First-principles data

AgCrTeO₆ (Cc, monoclinic)
functional: DFT-r2SCAN
electric field gradient (EFG) V_zz at silver nuclei: -10.5 ×10²¹ V/m²
EFG asymmetry (Ag): 0.33
electric field gradient (EFG) V_zz at chromium nuclei: -5.36 ×10²¹ V/m²
EFG asymmetry (Cr): 0.31
absolute value of eQV_zz/h at the chromium nucleus: 19.4 MHz
position of the highest-frequency peak in the chromium NQR spectrum: 9.87 MHz

Y₂Ge₂Bi (P4/mbm, tetragonal)
functional: DFT-r2SCAN
reflectance at 450 nm: 47 %
reflectance at 550 nm: 56 %
reflectance at 633 nm: 51 %
reflectance at 650 nm: 51 %

Ni₄Rh (I4/mmm, tetragonal)
functional: DFT-r2SCAN
theoretical energy gap: 0.0 eV

K2(SH)(SeH) (Pm)
functional: DFT-r2SCAN
formation energy from the elements: -0.9 eV per atom

Mg₂Pd₂Al₃ (C2/m, monoclinic)
functional: DFT-r2SCAN
elastic constant C46: 2.8 GPa

CdMnCr₄S₈ (F4̄3m, cubic)
functional: r2SCAN shifted to the HSE06 gap
589 nm absorption coefficient due to k-conserving transitions: 0.38 per μm
limiting efficiency of a 0.5-micrometre-thick solar cell based on the direct absorption spectrum: 14.9 %

YCrCl₆ (C2, monoclinic)
functional: r2SCAN+U+rVV10
effective hole mass in the layer plane: 5.6 m_0
hole DOS effective mass: 3.7 m_0
effective DOS N_v (T = 300 K): 1.8e+20 cm⁻³
ΔE to next VB (same spin): 0.11 eV
E_VBM − E_VBM(opposite spin): 0.31 eV

Zr2Cr4Si5 (Ibam)
functional: DFT-r2SCAN
avg. Bader charge (Zr): 1.41 e
avg. Bader charge (Cr): 0.48 e
avg. Bader charge (Si): -0.95 e

Au₄In₂Ge (P1̄, triclinic)
functional: DFT-r2SCAN
number of electrons in occupied 5d states per Au atom: 9.6
occupied Au 5d band center relative to the Fermi level: -4.77 eV
number of electrons in occupied 5s states per In atom: 1.4
occupied In 5s band center relative to the Fermi level: -5.26 eV
number of electrons in occupied 5p states per In atom: 2.0
occupied In 5p band center relative to the Fermi level: -3.79 eV

Hg₄InBr (P1̄, triclinic)
functional: DFT-HSE06
theoretical energy gap: 0.0 eV

Rb2USe2S2 (Immm)
functional: r2SCAN+rVV10
electric field gradient (EFG) V_zz at rubidium nuclei: 2.19 ×10²¹ V/m²
EFG asymmetry (Rb): 0.49
absolute value of eQV_zz/h at the rubidium nucleus: 7.08 MHz
position of the highest-frequency peak in the rubidium NQR spectrum: 3.68 MHz
electric field gradient (EFG) V_zz at selenium nuclei: -9.08 ×10²¹ V/m²
EFG asymmetry (Se): 0.38

Y₃Ni₈Ga (R3m, rhombohedral)
functional: DFT-r2SCAN
maximum ρλ over the transport axes: 19.7 ×10⁻¹⁶ Ω m²

Ce₃Ni₁₃B₂ (P6/mmm, hexagonal)
functional: DFT-r2SCAN
magnetic polarization J: 0.012 T
DOS spin polarization at E_F: 32 %

CuAsO4 (I-4)
functional: r2SCAN+SOC
r2SCAN E_g w/ SOC: 0.99 eV

La₅PTe₄ (I4/mmm, tetragonal)
functional: r2SCAN+rVV10
σ_abs/V for a small spherical nanoparticle in water at λ = 400–700 nm: 12 μm²/μm³
σ_abs/V for a small spherical nanoparticle in water at λ = 700–1350 nm: 23 μm²/μm³

Cr5MnRh6 (Cmmm)
functional: DFT-r2SCAN
number of electrons in occupied 3d states per Cr atom: 4.9
occupied Cr 3d band center relative to the Fermi level: -1.99 eV
number of electrons in occupied 3d states per Mn atom: 5.5
occupied Mn 3d band center relative to the Fermi level: -2.92 eV
number of electrons in occupied 4d states per Rh atom: 8.3
occupied Rh 4d band center relative to the Fermi level: -2.81 eV

Mn₂TaTe₃ (P2₁/m, monoclinic)
functional: r2SCAN+rVV10
theoretical band gap including spin-orbit coupling: 0.00 eV

Y₃CuAg₂ (P4/mmm, tetragonal)
functional: DFT-r2SCAN
Re(ε) at 633 nm: -3.8
imaginary part of the dielectric function at 633 nm: 6.4

Mg₃Pd₄In (I4/mmm, tetragonal)
functional: DFT-r2SCAN
Re(ε) at 633 nm: -8.3
imaginary part of the dielectric function at 633 nm: 5.7

In₅Sn₆ (C2/m, monoclinic)
functional: DFT-r2SCAN
maximum ρλ over the transport axes: 16.6 ×10⁻¹⁶ Ω m²

Ca₂Pd₂Cu (Immm, orthorhombic)
functional: DFT-r2SCAN
elastic constant C11: 126 GPa
elastic constant C12: 75.7 GPa
elastic constant C13: 37.3 GPa
elastic constant C22: 127 GPa
elastic constant C23: 40.3 GPa
elastic constant C33: 110 GPa

CaSc₂Zn₃ (P4/mmm, tetragonal)
functional: DFT-r2SCAN
ε″ (interband, 0.5 eV): 63
ε″ (interband, 0.75 eV): 26
ε″ (interband, 1 eV): 19
ε″ (interband, 1.25 eV): 15
ε″ (interband, 1.5 eV): 17
ε″ (interband, 2 eV): 12

YScBiSe (R3m)
functional: r2SCAN+rVV10
avg. Bader charge (Y): 1.57 e
avg. Bader charge (Sc): 1.57 e
avg. Bader charge (Bi): -1.54 e
avg. Bader charge (Se): -1.60 e

AgBi₅Te₈ (F4̄3m, cubic)
functional: DFT-HSE06
theoretical E_g (direct): 1.38 eV
theoretical band gap including spin-orbit coupling: 0.60 eV
theoretical minimum direct band gap with spin-orbit coupling: 0.68 eV

Cd2SbBr (I-42d)
functional: r2SCAN+rVV10
electron DOS effective mass: 0.11 m_0
effective density of states at the conduction band edge at 300 K: 8.7e+17 cm⁻³
energy separation between the two lowest conduction bands: 1.97 eV
effective hole mass: 2.4 m_0
hole DOS effective mass: 7.2 m_0
effective DOS N_v (T = 300 K): 4.9e+20 cm⁻³

Ag₂CdSnS₄ (I4̄2m, tetragonal)
functional: r2SCAN+SOC
hole-band spin splitting: 1 meV
k-linear spin-splitting coefficient of the valence band: 0.11 eV Å
CB spin splitting: 1 meV
spin-splitting parameter α of the conduction band: 0.15 eV Å

Tb2GeNbN5 (Cmc21)
functional: DFT-r2SCAN
electron DOS effective mass: 0.57 m_0
effective density of states at the conduction band edge at 300 K: 1.1e+19 cm⁻³
energy separation between the two lowest conduction bands: 0.89 eV
effective hole mass: 0.92 m_0
hole DOS effective mass: 0.96 m_0
effective DOS N_v (T = 300 K): 2.4e+19 cm⁻³

Be₂SnSiAs₄ (I4̄, tetragonal)
functional: r2SCAN shifted to the HSE06 gap
refractive index perpendicular to the c axis at 589 nm: 3.72
RI at 589 nm (along c): 3.58

C₁₄H₁₈CuMo₄N₁₀O₁₃ (P1̄, triclinic)
functional: r2SCAN+rVV10
avg. Bader charge (Cu): 1.29 e
avg. Bader charge (Mo): 2.77 e
avg. Bader charge (C): 0.51 e
avg. Bader charge (O): -0.98 e
avg. Bader charge (N): -0.92 e
avg. Bader charge (H): 0.14 e

Pd9AuTe2 (P4/mmm)
functional: DFT-r2SCAN
reflectance at 450 nm: 61 %
reflectance at 550 nm: 63 %
reflectance at 633 nm: 68 %
reflectance at 650 nm: 68 %

MnRhIrGa (F4̄3m, cubic)
functional: DFT-r2SCAN
ε″ (interband, 0.5 eV): 30
ε″ (interband, 0.75 eV): 30
ε″ (interband, 1 eV): 27
ε″ (interband, 1.25 eV): 21
ε″ (interband, 1.5 eV): 19
ε″ (interband, 2 eV): 20

Sr2CuAu6Sn (C2/m)
functional: DFT-r2SCAN
bare plasma frequency ω_pl: 3.98 eV
Fermi velocity v_F (rms): 6.58 ×10⁵ m/s
ρ_0 × λ: 21.6 ×10⁻¹⁶ Ω m²
smallest principal plasma frequency: 2.79 eV
largest principal plasma frequency: 4.94 eV
ρ_0λ along the best axis: 14.5 ×10⁻¹⁶ Ω m²